Formula; Space group; Method; Bulk modulus B0 [GPa]
Y3Ni2Au; No. 123; hybrid DFT (HSE06); 87
CaMgZn2Al; No. 119; DFT (PBEsol); 54
CaNiSi3; No. 107; SevenNet-0 (machine-learned potential); 93
HfZnIn2; No. 123; PET-OMAD-S (machine-learned potential); 90
MgRhCuIn; No. 47; MACE-MPA-0 (machine-learned potential); 101
CaMgGa2; No. 225; DFT (PBEsol); 46
BaCaBeSb2; No. 36; SevenNet-0 (machine-learned potential); 39
rock-salt VC; Fm-3m; PET-OMAD-S (machine-learned potential); 284
BaMgAg2In2; No. 164; HISS; 44
TaNbRuCu; No. 10; DFT (PBEsol); 227
LaPtZn2; R3m; DFT (PBEsol); 86
Cd4SSe2Te; No. 160; DFT (PBEsol); 50